According to PBE, the (0001) surface of RuCo2 (space group P-3m1) (12.5 Å film) has a surface energy of 2.32 J/m².
According to PBE, the (11-20) surface of 2H-BaMnO3 (space group P63/mmc) (8.6 Å film) (remark: not the ground state) has a surface energy of 0.75 J/m².
At the r2SCAN level, the (010) surface of FeCoNi (space group Imm2) (8.8 Å film) (remark: doubtful: it includes the strain energy of another functional's geometry) shows a surface energy of 2.55 J/m².
At the SevenNet-0 (machine-learned potential) level, the (100) facet of tetragonal zirconium(IV) silicate (ZrSiO<sub>4</sub>) (space group I-4m2) (7.5-Å-thick slab) shows a surface energy of 0.43 J/m².